A neutral vacancy on the Cu sublattice (16-fold site) in Cu<sub>5</sub>U in F-43m, no. 216 (24-atom host supercell, U-rich regime) was studied in PET-OMat-S (machine-learned potential), where its ΔE<sub>f</sub> equals 1.52 eV. Ir<sub>9</sub>V<sub>2</sub>Zn in P4/mmm, no. 123 was studied in PBEsol, where its DOS within ~0.4 eV of E<sub>F</sub> equals 0.775 states/eV per atom. Within r2SCAN+SOC, a neutral Pt-on-In antisite in Pt3In in P63/mmc (24-atom cell) is found to have a DOS within ~0.4 eV of E<sub>F</sub> of 0.852 states/eV per atom. Within LAK, substitutional Ga on the Si site in scandium monosilicide in Pnma, no. 62 (site fraction 1/16) is found to have a DOS within ~0.4 eV of E<sub>F</sub> of 0.458 states/eV per atom. Within r2SCAN, a neutral Ni-on-As antisite in Rb2NiAs2 in Cmcm (30-atom cell) is found to have an average outward displacement of the defect's nearest neighbors of 0.014 Å and a maximum host-atom displacement Δr<sub>max</sub> of 0.106 Å. A neutral vacancy on the Hg sublattice in F<sub>5</sub>Hg<sub>2</sub>Rb in Immm, no. 71 (32-atom simulation cell) was studied in HSE06, where its calculated widest band gap in the vicinity of the Fermi level equals 2.436 eV, its calculated ε(lowest unoccupied) − ε(highest occupied) equals 0.000 eV, its total spin moment per cell equals 2 Bohr magnetons and its largest local spin magnetic moment μ<sub>spin</sub> equals 0.347 Bohr magnetons. C<sub>2</sub>MgSSc<sub>4</sub> in P-6m2, no. 187 was studied in HSE06, where its DOS within ~0.4 eV of E<sub>F</sub> equals 0.362 states/eV per atom. AuBa<sub>2</sub>N in R-3m, no. 166 was studied in EV93, where its effective mass of electrons equals 0.30 m0.